| Crystal | Space group | Case | Theory | Remark | top zone-centre optical mode [cm-1] |
|---|---|---|---|---|---|
| Cd3Zn2Se4Te | Cm | at 2 GPa | r²SCAN | without LO-TO splitting | 225 |
| Sr3Ca3SnS8 | R-3m | - | GGA-PBEsol | without LO-TO splitting | 268 |
| D022 vanadium trialuminide | - | - | r²SCAN | without LO-TO splitting | 401 |
| SnW4S3Se7 | P3m1 | - | r²SCAN+rVV10 | without LO-TO splitting | 344 |
| Ba2TlSbO6 | I4/m | - | GGA-PBEsol | without LO-TO splitting | 671 |
| Zr3C2N | I4/mmm | - | HSE | without LO-TO splitting | 617 |
| Hg3ZnSe4 | R3m | - | Stillinger-Weber (force field) | without LO-TO splitting | 311 |
| PtAg3 | Pm-3m | -1% biaxial strain in the (111) plane | PET-OMAD-S (machine-learned potential) | without LO-TO splitting | 195 |